At the HSE06 level, YRuRhAs2 in I-4m2, no. 119 shows a lowest optical phonon at the zone centre (negative if imaginary) of 113.1 cm⁻¹.

According to PBEsol, GeCO2Cl in C2/m (on the lattice of PbCO2Cl) has a static dielectric constant of 8.

According to MACE-MPA-0 (machine-learned potential), Cd2AlPO2 in Cmc2_1, no. 36 has a formation energy of -1.2 eV per atom.

According to PBEsol, MoZn3 in Pmm2, no. 25 has a lowest optical phonon at the zone centre (negative if imaginary) of 71.60 cm⁻¹.

According to r²SCAN+D3(BJ), Cs2TaOCl5 in I4mm, no. 107 (remark: without LO-TO splitting) has a highest zone-center phonon frequency of 921 cm⁻¹.

At the MS1 level, Mg2AuGaSe4 in I-42m (remark: doubtful) shows a hole mass (harmonic mean over directions) of 0.601 m_e.

At the r²SCAN-L level, HfPdCuIn in F-43m, no. 216 (+1.5% biaxial strain in the (110) plane) shows a volume of 17 Å³ per atom.

According to r²SCAN+D3(BJ), InScGaY2N5 in Cm (remark: doubtful) has a hole mass (harmonic mean over directions) of 3.601 m_e.

At the PBEsol level, Ti2MoSi2 in C2/m, no. 12 (remark: without LO-TO splitting) shows a highest zone-center phonon frequency of 402 cm⁻¹.

According to PBEsol, SnPbGe3Si3 in Pm (+2% biaxial strain in the (001) plane, other dimensions held) has a density of states within about 0.2 eV of the Fermi level of 0.071 states/eV per atom, an energy relative to the unstrained cell of 8.777 meV/atom and a mean in-plane stress, positive in tension of 2.731 GPa.

According to HISS, MgScSi2 in P4/mmm has an elastic constant C13 of 54.78 GPa, an elastic constant C33 of 215.7 GPa, an elastic constant C44 of 35.99 GPa, a Poisson's ratio (Hill average) of 0.302, a longitudinal speed of sound in a polycrystal of 6.712 km/s and a transverse speed of sound in a polycrystal of 3.571 km/s.

At the HSE06 level, Cs2LiSb in F-43m shows a theoretical band gap of 1.5 eV.

At the PET-MAD-S 1.6 (machine-learned potential) level, TiSi2-type titanium digermanide (+1% biaxial strain in the (001) plane, other dimensions held) shows an energy relative to the unstrained cell of 1.616 meV/atom and a mean in-plane stress, positive in tension of 1.601 GPa.

At the PBEsol level, ordered Hg0.2Zn0.8Se0.4Te0.6 in R3m, no. 160 (+2.4% uniaxial strain along [11-20], other dimensions held) (remark: without LO-TO splitting) shows a highest zone-center phonon frequency of 211 cm⁻¹.

At the CHGNet 0.3.0 (machine-learned potential) level, monoclinic HfO2 in P21/c (+3.38% shear strain between [001] and [010]) shows an energy relative to the unstrained cell of 2.900 meV/atom and a shear stress of 2.280 GPa.

According to HSE06, CuNiGe3O8 in Cm (-2.25% biaxial strain in the (100) plane, other dimensions held) has a largest spin moment on one atom of 1.730 μB and a mean in-plane stress, positive in tension of -12.47 GPa.